## entrance-channel complex of the gas-phase RhCl₃F₃ + HCl → RhCl₄F₂ + HF protolysis, quartet
ωB97X-D3(BJ) results
d(H–F) for the bond formed by the reaction: 1.01 Å
MBO(H–F) for the bond formed during the reaction: 0.70

## gas-phase adduct of WOF$_{4}$ with H$_{2}$O$_{2}$ preceding protonolysis to WO(OOH)F$_{3}$ and HF, spin singlet
ωB97X-D3(BJ) results
d(H–F) for the bond formed by the reaction: 1.97 Å
MBO(H–F) for the bond formed during the reaction: 0.03

## the transition state of the gas-phase protolysis Nb(OH)F4 + H2O → Nb(OH)2F3 + HF, singlet path
ωB97X-D3(BJ) results
length of the forming H–F bond: 1.04 Å
H–F Mayer bond order (forming bond): 0.67

## entrance-channel complex of the gas-phase W(OH)₃F₃ + H₂O → W(OH)₄F₂ + HF protolysis, singlet
ωB97X-D3(BJ) results
d(H–F) for the bond formed by the reaction: 3.85 Å
MBO(H–F) for the bond formed during the reaction: 0.00